Formula & Space group & Theory & Remark & Calculated band gap [eV] & experiment \\
\hline
orthorhombic SrGe$_2$O$_5$ & Pbam, no. 55 & HSE & - & 4.22 & - \\
monoclinic Rh$_3$Si$_5$ & P2$_1$/c, no. 14 & r²SCAN & - & 0.62 & - \\
Sr(SH)I & P63mc & an optimally tuned hybrid with spin-orbit coupling & - & 6.16 & - \\
orthorhombic CoMoTeO$_6$ & P2$_1$2$_1$2, no. 18 & r2SCAN+U+rVV10 & - & 2.72 & - \\
orthorhombic Zn$_2$TeO$_5$ & Pna2$_1$, no. 33 & r²SCAN & - & 1.91 & - \\
Ba2TbWO6 & Fm-3m & HSE & 4f levels left out & 0.51 & - \\
tetragonal MgCd$_4$Se$_5$ & I$\bar{4}$, no. 82 & r2SCAN+rVV10 & - & 1.45 & - \\
orthorhombic Ba$_2$CdTe$_3$ & Pnma, no. 62 & HSE & - & 2.16 & - \\
CsTbCdSe3 & Cmcm & r²SCAN & 4f levels left out & 2.66 & band gap 2.67 eV (single crystal, (010) face) \\
NaNbN2 & R-3m & G0W0 with spin-orbit coupling & - & 1.80 & - \\
orthorhombic VNiAs & Pnma, no. 62 & r2SCAN+rVV10 & - & 0.00 & - \\
trigonal SbS & P$\bar{3}$m1, no. 164 & HSE & - & 0.00 & - \\